{"compound": "Ge₄I₂Se₃", "space_group": "P-3m1", "method": "r²SCAN+D4", "calculated Kane energy of the transition across the least direct gap [eV]": 0.55, "calculated height of the onset of absorption above the band gap [eV]": 0.26}
{"compound": "CaCuSi", "space_group": "P-6m2", "method": "r²SCAN", "ratio of the second-greatest to the greatest of the three principal plasma energies": 1}